First-principles data

Crystal & Symmetry & System & Functional & Result \\
\hline
Hg4BeSe5 & I-4 & interstitial B & r²SCAN+rVV10 & relaxation volume Ω_rel of an interstitial boron atom 3.6 Å³; change in total magnetic moment of the cell on adding one B atom 0.00 Bohr magnetons \\
Fe4Co5 & I4/mmm & - & r²SCAN+rVV10 & bulk modulus B_0 208 GPa \\